Computed values

According to transition-state theory on rev-vdW-DF2//r2SCAN+rVV10, the reaction [C5H4N]* + Hf(OtBu)4 → OtBu* + [C5H4N]Hf(OtBu)3* (Hf(OtBu)4 = tetrakis(tert-butoxo)hafnium) at a full inhibitor layer of pyridine (bound by pyridine → C5H4N* + ½ H2; 4.7 per nm²), less one molecule per cell, on clean Cu(111) (cell footprint 1.48 nm², gas pressure set to 10 Pa) (remark: not checked against measurements; a surface atom is drawn up, over an unknown barrier; from a constrained structure, not a true saddle; with estimated vibrations) has a log k (base 10, k in s⁻¹) for the surface reaction from the adsorbed state at 250 °C of -16.9.

At the transition-state theory on ωB97M-V//r2SCAN+rVV10 level, the reaction Ru(tmm)(CO)3 → Ru(tmm)(CO)2* + CO (Ru(tmm)(CO)3 = tricarbonyl(trimethylenemethane)ruthenium) at a full inhibitor layer of 2,2,6,6-tetramethyl-3,5-heptanedione (enol) (bound by Hthd + OH* → C11H19O2* + H2O; 1.4 per nm²), less one molecule per cell, on amorphous SiO2 with 4.1 OH per nm² (1.45 nm² cell, gas at 10 Pa) (remark: not checked against measurements; from a constrained structure, not a true saddle; one patch of a glass that a learned potential made; the constraint may raise the top; the slab has a lower form; with estimated vibrations) shows a log k (base 10, k in s⁻¹) for the surface reaction from the adsorbed state at 250 °C of -9.2.